Computed values

crystal & system & method & remark & defect formation energy for electrons exchanged with the electrode Fermi level, with respect to O2 molecules [eV] & scavenging energy to move this site's O into the electrode (negative if favourable), on an inner site of the electrode's N, which is pushed towards the interface or into it [eV] & reaction energy for O scavenging from this site by an existing N vacancy in the electrode (negative = exothermic) [eV] & segregation energy of this site's O to the nearer interface (negative = segregation favored) [eV] \\
\hline
O vacancy in monoclinic HfO2(010) stack with TiN(001) electrodes and 7.5 extra O per nm² & interface 1, m-HfO2 side, 9.6 Å from the electrode's surface plane, site bonded to 4 Hf, 9.4×10¹³ /cm² & HSE06 & one site in one model; not checked against measurements & 6.40 & 5.83 & 1.66 & 4.13 \\